Calculated properties

r2SCAN+rVV10 shifted to the HSE06 gap run on BaCaMnSe3 (space group Cmcm) finished: calculated absorption onset relative to the band gap = 0.65 eV, threshold energy for direct absorption of 10 per micrometer = 3.48 eV, optical absorption coefficient for vertical transitions at a wavelength of 589 nm = 0.00 per μm, limiting efficiency of a 0.5-micrometre-thick solar cell based on the direct absorption spectrum = 3.1 %
r2SCAN+rVV10 shifted to the HSE06 gap run on Na₇O₂I₃ (space group Cmmm) finished: threshold energy for direct absorption of 1 per micrometer = 3.45 eV, calculated absorption onset relative to the band gap = 0.06 eV, threshold energy for direct absorption of 10 per micrometer = 4.76 eV, optical absorption coefficient for vertical transitions at a wavelength of 589 nm = 0.00 per μm, limiting efficiency of a 0.5-micrometre-thick solar cell based on the direct absorption spectrum = 1.5 %
r2SCAN meta-GGA run on lead bismuth niobium oxide (PbBi₂Nb₂O₉) (space group I4/mmm) finished: effective mass of electrons = 0.48 m_0
r2SCAN meta-GGA run on manganese cobalt germanide (MnCoGe) (space group P4/nmm) finished: n(Ge 4p) per atom summed over filled states = 3.3, E_F-referenced center of mass of the occupied Ge 4p partial DOS = -3.75 eV
r2SCAN meta-GGA run on Ni-Al compound NiAl₁₂ (space group Im-3) finished: n(Ni 3d) per atom summed over filled states = 8.9, E_F-referenced center of mass of the occupied Ni 3d partial DOS = -2.78 eV, n(Al 3p) per atom summed over filled states = 2.1, E_F-referenced center of mass of the occupied Al 3p partial DOS = -4.44 eV
r2SCAN meta-GGA run on praseodymium nickel boride (PrNi₁₂B₆) (space group Cmc2₁) finished: mean Bader effective charge Q_B of Pr = 1.73 e, mean Bader effective charge Q_B of Ni = 0.00 e, mean Bader effective charge Q_B of B = -0.29 e
r2SCAN meta-GGA run on scandium titanium carbide (Sc₅TiC₄) (space group C2/m) finished: rigidity modulus = 83.2 GPa, tensile modulus = 202 GPa, Poisson's ratio ν = 0.21, D_calc = 3.57 g/cm3, bulk modulus of elasticity = 116 GPa, elastic anisotropy index Aᵁ = 0.17
r2SCAN meta-GGA run on La-Cu compound LaCu (space group Cmcm) finished: real dielectric function ε_1(633 nm) = -9.2, absorptive part ε_2 of the complex permittivity for 633 nm light = 15